Computed values

DFT (PBE) run on Pb2HfTiO6 [P4/mmm] finished: energy of formation = -2.39 eV/atom
DFT (r2SCAN) run on NbSn3S4Se4 [Pm] (remark: doubtful: it includes the strain energy of another functional's geometry) finished: energy of formation = -0.36 eV/atom